DFT results

We ran r²SCAN on an O atom (bonded to 2 In and 1 Ga; 3.17 Å from the defect) at an O vacancy (charge +2; the missing O was bonded to 3 In and 1 Ga; nearest metals In at 2.3 Å, In at 2.4 Å, Ga at 2.4 Å, In at 2.5 Å and Ga at 3.7 Å) in amorphous In-Ga-Zn-O (In:Ga:Zn = 3:2:1) (remark: such values missed their lab check; a learned potential made the glass) and found that its ¹⁷O quadrupole coupling constant (C_Q) is 5.23 MHz and its asymmetry parameter of the nuclear quadrupole interaction is 0.77.

We ran PBEsol on HSE06 geometries on Cl on O's site next to Si on Al's site in alpha-Al2O3 (R-3c) (charge -1, spin 1/2, about C1 symmetry, nucleus: Al with 5 O at 1.80 to 1.99 Å and 1 Cl at 2.13 Å, 4.49 Å from the atom with the most spin) (remark: the isotropic part lacks core polarization) and found that its ²⁷Al isotropic hyperfine coupling constant is 28.1 MHz and its axial part b of the aluminum-27 hyperfine interaction (A∥ = A_iso + 2b) is 1.48 MHz.

We ran HSE06 on r²SCAN geometries on an O atom (bonded to 2 In and 2 Zn at 2.00 to 2.22 Å) (the higher in coupling of 2 such) in amorphous In-Zn-O with In:Zn = 1:2 (melt-quench model no. 7, without defects) (remark: such values missed their lab check; a learned potential made the glass) and found that its ¹⁷O quadrupole coupling constant (C_Q) is 2.77 MHz.

When the Si–vacancy complex (SiHf–VO) in HZO (Pc) (O position, neighbour shell 2 Hf + 1 Zr averaging 2.11 Å, spin moment 1 μB at q = +1, 0 μB at q = 0, metastable at q = +1) is calculated with DD-r²SCAN + one-dimensional multiphonon theory with HSE06 coupling (remark: it has rearranged away from the named sites; one charge is never the lowest (negative U); other routes probably dominate; depends on where the coupling is taken; such values missed their lab check badly, and real capture can be far faster), the σn (direct multiphonon, 300 K, q = +1) is 1.1e-18 cm².

We ran r²SCAN on the C–C complex (C_i–C_i) in carbon (Fd-3m) (charge 0, C1 symmetry, atom: the defect's C with the longer distance to its nearest C, with 4 C as neighbours) (remark: the defect has a further local mode, which wasn't calculated) and found that its Einstein wavenumber ν̃_E in the stiffest direction with the remaining atoms held fixed is 1354 cm⁻¹, its middle principal Einstein frequency of the atom with the rest of the lattice held fixed is 1095 cm⁻¹ and its lowest vibrational wavenumber from the single-atom partial Hessian (all other atoms frozen) is 770 cm⁻¹.

When a surface Al atom (bonded to 7 Al, and to Cl and Ta of the adsorbate; 0.3 Å above the adsorbate-free surface's top heavy atom) beside intact adsorbed TaCl5 on bare Al(111) (coverage 0.91 per nm²) is calculated with r²SCAN ΔSCF on r²SCAN+rVV10 geometries (remark: its lab check passed, but had no case like this), the EB(Al 2p3/2) (EF = 0, calibrated to one experimental line) is 73.14 eV, the XPS chemical shift of Al 2p3/2 from the substrate component is 0.49 eV, the initial-state contribution to the Al 2p3/2 core-level shift relative to the substrate peak is 0.46 eV and the final-state (screening) contribution to the Al 2p3/2 binding energy shift from the substrate line is 0.03 eV.

We ran r²SCAN on Sb-doped anatase TiO2 (I41/amd) with 6.25% of the Ti sites substituted (1.8×10²¹ cm⁻³) (periodically repeated neutral impurity with -42m point symmetry, at the pure host's r2SCAN lattice constants) (remark: not checked against measurements) and found that its mean bond distance between the antimony atom and its first neighbours is 1.960 angstrom, its shortest Sb nearest-neighbor distance is 1.950 angstrom, its longest Sb nearest-neighbor bond length is 1.980 angstrom, its Sb off-centering distance is 0.00 angstrom and its average first-nearest-neighbor (1NN) distance at the host site prior to substitution is 1.951 angstrom.

We ran r²SCAN+rVV10 on the reaction Mg-O-H* + SiH3(NiPr2) → Mg-O-SiH3* + HNiPr2 (next cycle's ligand exchange; following O-H* + MgCp2 → O-Mg(C5H5)* + CpH and then O-Mg(C5H5)* + H2O → O-Mg(OH)* + CpH; the grafted Mg is bonded to two O and one OH of the surface) on SiO2(101) (α-cristobalite, 4.9 single silanols/nm²) (simulation cell of area 1.63 nm²) (remark: includes a rearrangement of the surface; the reference surface relaxed to a lower form; the starting fragment isn't quite the equation's; the surface rearranged as it relaxed) and found that its zero-point energy correction to the adsorption energy before reaction is -0.01 eV.

When the protolysis WOF4 + (CH3)2NNH2 → WO(CH3N(CH3)NH)F3 + HF (gas phase) is calculated with ωB97M-V//ωB97X-D3(BJ) (remark: this method missed its lab check on activation energies; the saddle lies below the separated products), the Δ‡H at 298 K (singlet PES, referenced to separated reactants) is -16.8 kJ mol⁻¹.

We ran PBEsol ΔSCF on r²SCAN+rVV10 geometries on a Cl atom (in CH3AlCl; bonded to Al, and to Ga of the surface) of reacted AlMe2Cl (split into CH3AlCl (on Ga and N) and CH3 (on Ga)) on GaN(10-10) (clean surface) (1.01 nm⁻² coverage) (remark: not checked against measurements; other products may be lower) and found that its Cl 2p3/2 BE shift from gas-phase Al(CH3)2Cl Cl bonded to Al is -0.90 eV.

We ran HSE06 on the Li–vacancy complex (LiAl–VN) in w-aluminum nitride (charge 0, spin 1/2, about Cs symmetry, nucleus: N with 4 Al at 1.85 to 1.91 Å, 1.85 Å from the atom with the most spin, mean of 2 alike, the higher in isotropic coupling's size of 2 such) and found that its nitrogen-14 hyperfine interaction tensor eigenvalue closest to zero is 4.78 MHz, its principal component of A(¹⁴N) with the second-largest magnitude is 4.81 MHz, its ¹⁴N HFC tensor principal value of greatest magnitude is 9.51 MHz and its part of the ¹⁴N hyperfine constant a_iso due to core-electron spin polarization is -1.36 MHz.

We ran r²SCAN on an O atom (bonded to 3 In and 1 Ga at 1.87 to 2.43 Å) in amorphous In-Ga-Zn oxide (In:Ga:Zn = 5:1:6) (defect-free, quenched sample 7) (remark: such values missed their lab check; a learned potential made the glass) and found that its ¹⁷O quadrupole coupling constant (C_Q) is -3.72 MHz and its asymmetry parameter of the nuclear quadrupole interaction is 0.69.

When the C–Si complex (CSi–SiC) in 4H-silicon carbide (4H polytype, charge +1, spin 1/2, on the hexagonal site of C and the quasi-cubic site of Si, about Cs symmetry, nucleus: Si with 4 C at 1.88 to 1.90 Å, 4.84 Å from the atom with the most spin, mean of 2 alike) is calculated with r²SCAN on HSE06 geometries (remark: rough, as it's sensitive to the k-mesh; the isotropic part lacks core polarization), the isotropic hyperfine interaction with the ²⁹Si nucleus is 4.53 MHz and the anisotropic ²⁹Si hyperfine constant b (A∥ = a + 2b) is -4.11 MHz.

When the elementary step Ti(CH3)Cl3* → TiCl3* + CH3* on the Si-terminated C54-TiSi2(111) slab bearing 3.7 N(CH3)2 species per nm² (A = 1.36 nm²) is calculated with harmonic transition-state theory on r²SCAN+rVV10//rev-vdW-DF2 (remark: the same calculation in rev-vdW-DF2 missed its lab check on clean surfaces' barriers; the barrier may be far too high, as the path may not begin at the reactant's lowest pose; may be too fast, as any rise to the separated fragments isn't counted), the log10 of the forward rate coefficient in s⁻¹ at 200 °C is 5.3, the log10 of the forward rate coefficient in s⁻¹ at 300 °C is 6.5 and the log10 of the forward rate coefficient in s⁻¹ at 400 °C is 7.3.

We ran HSE06 on r²SCAN geometries on an O atom (bonded to 3 In and 1 Ga at 2.10 to 2.28 Å) in amorphous In-Ga oxide (In:Ga = 3:1) (defect-free, quenched sample 5) (remark: such values missed their lab check; a learned potential made the glass; the sign means little, as η is near 1) and found that its ¹⁷O quadrupole coupling constant (C_Q) is 3.33 MHz.

We ran RPBE on Na-doped Cu Σ5 (310)[001] symmetric tilt grain boundary (fcc) (area per solute atom of 0.81 nm²) (remark: the same calculation in r2SCAN missed its lab check) and found that its ΔE_seg for the most stable segregation site, bulk Cu substitutional reference (negative = attractive) is -1.20 eV.